crystal & system & functional & remark & result \\
\hline
vacancy-compensated Cr-doped Pca2₁ Hf$_{0.5}$Zr$_{0.5}$O$_{2}$, Cr on 12.5% of cation sites and vacancies on 3.12% of O sites & cell and ions relaxed to zero stress, single Hf$_{14}$Zr$_{14}$Cr$_{4}$O$_{62}$ SQS cell & r2SCAN+rVV10 & - & Cr effective coordination number 5.4; average bond length l$_{av}$ of Cr 1.992 angstrom; Hf effective coordination number 6.5; average bond length l$_{av}$ of Hf 2.118 angstrom; Zr effective coordination number 6.5; average bond length l$_{av}$ of Zr 2.136 angstrom \\
HfO$_{2}$ in the tetragonal P42/nmc structure with Cr replacing 12.5% of the cations, charge-balanced by vacancies on 3.12% of the O sites & cell and ions relaxed to zero stress, single Hf$_{28}$Cr$_{4}$O$_{62}$ SQS cell & r2SCAN+rVV10 & the tetragonal cell is distorted, and is tetragonal only on average & Cr effective coordination number 5.2; average bond length l$_{av}$ of Cr 1.981 angstrom; Hf effective coordination number 6.5; average bond length l$_{av}$ of Hf 2.124 angstrom; O effective coordination number 3.3; average bond length l$_{av}$ of O 2.109 angstrom \\
Hf$_{0.5}$Zr$_{0.5}$O$_{2}$ in the tetragonal P42/nmc structure with Cr replacing 6.25% of the cations, charge-balanced by vacancies on 1.56% of the O sites & cell and ions relaxed to zero stress, single Hf$_{15}$Zr$_{15}$Cr$_{2}$O$_{63}$ SQS cell & r2SCAN+rVV10 & the tetragonal cell is distorted, and is tetragonal only on average & Cr effective coordination number 5.4; average bond length l$_{av}$ of Cr 1.982 angstrom; Hf effective coordination number 6.5; average bond length l$_{av}$ of Hf 2.124 angstrom; Zr effective coordination number 6.7; average bond length l$_{av}$ of Zr 2.149 angstrom \\
vacancy-compensated Cr-doped Pca2₁ ZrO$_{2}$, Cr on 18.8% of cation sites and vacancies on 4.69% of O sites & cell and ions relaxed to zero stress, single Zr$_{26}$Cr$_{6}$O$_{61}$ SQS cell & r2SCAN+rVV10 & the polar phase is strongly distorted & Cr effective coordination number 5.3; average bond length l$_{av}$ of Cr 1.990 angstrom; Zr effective coordination number 6.4; average bond length l$_{av}$ of Zr 2.129 angstrom; O effective coordination number 3.3; average bond length l$_{av}$ of O 2.104 angstrom \\